Simulation summary

cubic Si in Fd3̄m, substitutional N on the Si site at the interstitial-type Frank partial dislocation, Burgers vector 1/3⟨111⟩, line along ⟨110⟩, fault plane (111), core structure: 5/7 ring, with every atom fourfold, one defect per 15.4 Å of line; r2SCAN; nearest-neighbor distance of N in bulk, q = 0: 1.84 Å; q_Löwdin(N), bulk, defect charge 0: -0.86 e; m_Hirshfeld(N) in the bulk, q = 0: 0.07 μ_B; relaxation volume in the bulk, charge state 0: -18.7 Å3
wurtzite Ga0.75Sc0.25N with Lu on 16.7% of the cation sites, stress-free, one quasi-random Ga28Sc12Lu8N48 cell, uniform polarization reversal through the layered hexagonal structure; r2SCAN+rVV10 (remark: this method missed its lab check; real films switch at far lower fields); intrinsic E_c from the steepest slope of the path (forward): 15.2 MV/cm; intrinsic E_c from the steepest slope of the path (backward): 15.6 MV/cm
cubic CdPd₃O₄ in Pm3̄n, geometry optimized at the r²SCAN level; LAK + Boltzmann transport with a constant relaxation time (remark: the same calculation in r2SCAN missed its lab check on Hall coefficients for a constant mean free path; it has a gap, or nearly one, in some functional, so may be no metal; the mean Hall coefficient's sign depends on the scattering that is assumed); ordinary R_H at 295 K (low-field limit, negative if electron-like): 23.9 ×10⁻¹⁰ m³/C
low-density amorphous structure of InGaZnO₄ at 5.24 grams per cubic centimetre, O atom (bonded to 2 In and 1 Ga; 3.90 Å from the defect) at an O vacancy (charge 0; the missing O was bonded to 1 Ga and 2 Zn; nearest metals Zn at 1.4 Å, Zn at 1.6 Å, Ga at 1.6 Å, Zn at 3.5 Å and Ga at 3.6 Å); LAK on r2SCAN geometries (remark: such values missed their lab check; a learned potential made the glass); ¹⁷O NMR quadrupolar coupling parameter C_Q: 3.77 MHz
the gas-phase reaction Si(OMe)3(SMe) → Si(OMe)3 + SMe; PBE0-D3(BJ) (remark: not checked against measurements); enthalpy of bond dissociation at 298 K: 376.4 kJ/mol; entropy of reaction at 298 K and 1 bar: 171 J/(mol K)
α-cristobalite SiO2(101) with 4.9 single silanols per nm², surface O atom (bonded to H, and to C of the adsorbate; accepting an H bond from O, donating an H bond to O; 1.0 Å above the adsorbate-free surface's top heavy atom) beside reacted C2H2 (turned into C2H3O (with OH from the slab, on Si)), coverage 0.61 per nm²; r2SCAN on r2SCAN+rVV10 geometries (remark: other products may be lower); Bader effective charge of oxygen in the ground state: -1.24 e; Bader charge of O with the core hole (hole charge included): -0.76 e
thermal ALD of IrSi on Si-terminated IrSi(011) (axes b < a < c) from Ir(acac)(CO)2, then SiH4, then H2, doses: 10 Pa for 2 s then 100 Pa for 10 s then 100 Pa for 10 s, with 5 s purges, acac: acetylacetonate; a mean-field microkinetic model on r2SCAN+rVV10//rev-vdW-DF2 (worse than guessing on published processes) (remark: this model missed its lab check; growth from the precursor alone may be false; the precursor already loosens a ligand as it lands; the model has no sink for the precursor's carbon, so any that stays limits growth; saturation is unsure, as dense layers rebuild the surface; self-limited growth, off the film's composition); net GPC (Ir, 400 °C): 17 atoms/nm²; net GPC (Si, 400 °C): 28 atoms/nm²
electron-induced dipolar dissociation of gaseous GaCl(NH₂) into Cl⁻ and Ga(NH₂)⁺; PBE0-D3(BJ)//ωB97X-D3(BJ) (remark: not checked against measurements); thermochemical threshold at 0 K: 7.44 eV